First-principles data

an isolated pair of neutral Os and Hg atoms, lowest electronic state found, spin-unrestricted by scalar-relativistic r2SCAN → ⟨S^2⟩ at 1 Å separation 2.02, ⟨S^2⟩ at 1.1 Å separation 2.01, ⟨S^2⟩ at 1.2 Å separation 2.01, ⟨S^2⟩ at 1.3 Å separation 2.01, ⟨S^2⟩ at 1.4 Å separation 2.02, ⟨S^2⟩ at 1.5 Å separation 2.05
Os–Tl pair (neutral atoms, isolated), different orbitals for different spins, lowest state found by scalar-relativistic r2SCAN → ⟨S^2⟩ at 0.45 Å separation 1.77, ⟨S^2⟩ at 0.5 Å separation 0.75, ⟨S^2⟩ at 0.6 Å separation 0.75, ⟨S^2⟩ at 0.7 Å separation 0.76, ⟨S^2⟩ at 0.8 Å separation 0.76, ⟨S^2⟩ at 0.9 Å separation 0.76
Hf–Tl pair (neutral atoms, isolated), different orbitals for different spins, lowest state found by scalar-relativistic r2SCAN → ⟨S^2⟩ at 0.45 Å separation 0.76, ⟨S^2⟩ at 0.5 Å separation 3.76, ⟨S^2⟩ at 0.6 Å separation 3.76, ⟨S^2⟩ at 0.7 Å separation 3.78, ⟨S^2⟩ at 0.8 Å separation 3.77, ⟨S^2⟩ at 0.9 Å separation 3.77